When Pt<sub>Si</sub>–F<sub>i</sub> in diamond cubic Si (net spin moment: 1 μB for charge 0, 0 μB for charge -1, metastable defect configuration for charge 0) is calculated with r2SCAN + one-dimensional multiphonon theory with HSE06 coupling (remark: from an extrapolated curve; other routes probably dominate; such values missed their lab check badly, and real capture can be far faster), the direct non-radiative multiphonon capture cross-section for holes at 300 K, defect initially in charge state -1 is 4.9e-16 cm².
We ran HISS + one-dimensional multiphonon theory with HSE06 coupling on Sc on Hf's site next to a vacancy of O in monoclinic HfO2 (P21/c) (on the O site with 3 Hf neighbours at a mean 2.08 Å, net spin 1 μB at charge +2 and 0 μB at charge +1) (remark: the host also self-traps holes; from an extrapolated curve; such values missed their lab check badly, and real capture can be far faster) and found that its direct non-radiative multiphonon capture cross-section for holes at 300 K, defect initially in charge state +1 is 4.5e-18 cm².
We ran DD-r2SCAN + one-dimensional multiphonon theory with HSE06 coupling on As<sub>N</sub>–V<sub>N</sub> in wurtzite GaN (P6<sub>3</sub>mc, No. 186) (net spin moment: 0 μB for charge +1, 1 μB for charge 0, metastable defect configuration for charge +1) (remark: from an extrapolated curve; such values missed their lab check badly, and real capture can be far faster) and found that its direct nonradiative multiphonon electron capture cross section at T = 300 K, initial charge state +1 is 2.6e-14 cm².
We ran HISS + one-dimensional multiphonon theory with HSE06 coupling on Sr<sub>Hf</sub> in Hf1 O4 Zr1 (Pc, No. 7) (M<sub>tot</sub> = 1 μ_B at q = +1, M<sub>tot</sub> = 0 μ_B at q = 0) (remark: the same atoms are lower as another defect; the host also self-traps holes; such values missed their lab check badly, and real capture can be far faster) and found that its direct non-radiative multiphonon capture cross-section for holes at 300 K, defect initially in charge state 0 is 1.5e-14 cm².
When Re on Ti's site in rutile TiO2 (P42/mnm) (net spin 1 μB at charge +2 and 2 μB at charge +1, in a metastable form at charge +1) is calculated with r2SCAN + one-dimensional multiphonon theory with HSE06 coupling (remark: depends on the cell's size; the host also self-traps holes; from an extrapolated curve; depends on where the coupling is taken; such values missed their lab check badly, and real capture can be far faster), the direct non-radiative multiphonon capture cross-section for holes at 300 K, defect initially in charge state +1 is 1.1e-17 cm².
When Cl<sub>N</sub> in wurtzite AlN (M<sub>tot</sub> = 0 μ_B at q = +2, M<sub>tot</sub> = 1 μ_B at q = +1) is calculated with r2SCAN + one-dimensional multiphonon theory with HSE06 coupling (remark: from an extrapolated curve; near or past the s-wave limit, so it only shows fast capture; such values missed their lab check badly, and real capture can be far faster), the direct nonradiative multiphonon electron capture cross section at T = 300 K, initial charge state +2 is 2.6e-12 cm².
We ran DD-r2SCAN + one-dimensional multiphonon theory with HSE06 coupling on Ti<sub>In</sub>–V<sub>In</sub> in bixbyite In<sub>2</sub>O<sub>3</sub> (Ia-3, No. 206) (first In site 6-coordinate by O, mean 2.18 Å, second In site 6-coordinate by O, mean 2.19 Å, spin-only moments 1 μB (charge -1) and 0 μB (charge -2), charge -1 in a higher-lying local minimum) (remark: one charge is never the lowest (negative U); the host also self-traps holes; from an extrapolated curve; such values missed their lab check badly, and real capture can be far faster) and found that its direct non-radiative multiphonon capture cross-section for holes at 300 K, defect initially in charge state -2 is 7e-16 cm².
We ran r2SCAN + one-dimensional multiphonon theory with HSE06 coupling on Al<sub>C</sub> in 4H-SiC (quasi-cubic C site, spin moment 2 μB in charge state +3 and 1 μB in charge state +2) (remark: the spin is unsure; the same atoms are lower as another defect; the repulsion is overstated; such values missed their lab check badly, and real capture can be far faster) and found that its direct non-radiative multiphonon capture cross-section for holes at 300 K, defect initially in charge state +2 is 1.9e-19 cm².